a collision-limit estimate on ωB97M(2)//PBE0-D3(BJ) gives the gas-phase reaction Bi(SiH3)3 → Bi(SiH3)2 + SiH3 (remark: not checked against measurements) an upper limit of log10 k∞ (k∞ in s⁻¹) at 300 °C of -2.0 and an upper limit of log10 k∞ (k∞ in s⁻¹) at 400 °C of 1.0.
a collision-limit estimate on ωB97M-V//PBE0-D3(BJ) predicts that the gas-phase reaction Fe(C5Me5)2 → Fe(C5Me5) + C5Me5 (remark: not checked against measurements; the functionals disagree widely) has an upper limit of log10 k∞ (k∞ in s⁻¹) at 200 °C of -24.9, an upper limit of log10 k∞ (k∞ in s⁻¹) at 300 °C of -16.5 and an upper limit of log10 k∞ (k∞ in s⁻¹) at 400 °C of -10.7.
a collision-limit estimate on ωB97M-V//PBE0-D3(BJ) predicts that the gas-phase reaction ZnMePh → ZnMe + Ph (remark: not checked against measurements) has an upper limit of log10 k∞ (k∞ in s⁻¹) at 200 °C of -20.1, an upper limit of log10 k∞ (k∞ in s⁻¹) at 300 °C of -13.4 and an upper limit of log10 k∞ (k∞ in s⁻¹) at 400 °C of -8.7.
a collision-limit estimate on CCSD(T)//PBE0-D3(BJ) gives the gas-phase reaction LaCp2(OH) → LaCp2 + OH (remark: not checked against measurements; a large T1 diagnostic) an upper limit of log10 k∞ (k∞ in s⁻¹) at 200 °C of -40.0, an upper limit of log10 k∞ (k∞ in s⁻¹) at 300 °C of -29.9 and an upper limit of log10 k∞ (k∞ in s⁻¹) at 400 °C of -22.9.